| compound | symmetry | system | method | minimum plasma energy over polarizations [eV] | reflectance R at λ = 2000 nm [%] | −Re(ε)/Im(ε) at a wavelength of 2000 nm | CIE L* | a* (CIE 1976 L*a*b*) | b* color value (+ yellow, − blue) |
|---|---|---|---|---|---|---|---|---|---|
| orthorhombic La5Ni2Ir3 | Immm | wavelength: 2000, thickness: 10 | r2SCAN+rVV10 | 1.93 | 68 | 0.03 | 79 | 0.00 | 1 |